| Formula | Space group | Case | Method | Result | experiment |
|---|---|---|---|---|---|
| ordered HgSe0.5S0.5 | P-4m2 | (100) biaxial strain, ε = -2.4% | DFT (PBE) | lowest optical phonon at the zone centre (negative if imaginary) 16.29 cm⁻¹ | - |
| LiLaTi2O6 | I-42m | - | PBEsol0 | theoretical smallest direct gap 4.281 eV | - |
| Pb2ZnO3 | C2/m | - | DFT (PBEsol) | static dielectric constant 13.9 | - |
| In2Ga2P3Sb | Amm2 | (010) biaxial strain, ε = +1% | DFT (PBEsol) | volume 25.1 Å³ per atom | - |
| karelianite (V2O3) | - | [0001] axis strained uniaxially by -1.5% | DFT (PBE) | lattice constant a 4.887 Å; lattice constant c 14.12 Å; density 5.114 g/cm³; mean distance to the nearest neighbour 1.968 Å; shortest distance from O to its first shell of neighbours 1.968 Å; longest distance from O to its first shell of neighbours 2.039 Å | unstrained V2O3 (corundum, R-3c): a = 4.952, c = 14.003 Å (single crystal, metallic phase), density 5.0216 g/cm³ (298 K, X-ray diffraction) |
| K2InGaSe4 | I-42m | - | mBJ | theoretical smallest direct gap 3.080 eV | - |
| WMoS2Se2 | Pm | - | GFN1-xTB (tight binding) | lowest optical phonon at the zone centre (negative if imaginary) 21.51 cm⁻¹ | - |
| ZrSe2 | - | sheet | PBE+SOC | electron affinity 5.15 eV | - |